With r2SCAN+rVV10, we obtain for BiAg₂NaBr₄Cl₂ in No. 1 (remark: doubtful: it includes the strain energy of another functional's geometry) an enthalpy of mixing ΔH_mix from the R3 end members NaAg₂BiBr₆ and NaAg₂BiCl₆ of 1.696 meV atom⁻¹.